First-principles data

GeSe glass, reaction Ge-Ge + CH3OH → Ge-OCH3 + H-Ge of one molecule with one Ge-Ge bond, one bond selected for low TS energy, r = 2.55 Å, CN(attacked Ge) = 1 Se + 3 Ge, CN(leaving Ge) = 3 Se + 1 Ge, angles to the bond at the leaving atom 110°, 110° and 127° by r2SCAN+rVV10 (remark: this method missed its lab check on reaction energies; a learned potential made the glass; other bonds change too) → change in Gibbs free energy on reaction at 1 bar per gaseous species and 25 °C 1.38 eV, change in Gibbs free energy on reaction at 1 bar per gaseous species and 400 °C 2.09 eV, change in Gibbs free energy on reaction at 1 bar per gaseous species and 900 °C 2.98 eV
the reaction MoO2F2* → MoOF2* + O* on Mo(110) precovered with 14.3 Al per nm², 1.12 nm² cell by RPBE//rev-vdW-DF2 (remark: the clean surface was searched harder than the layer) → TS energy shift, covered minus clean surface, gas-referenced 0.87 eV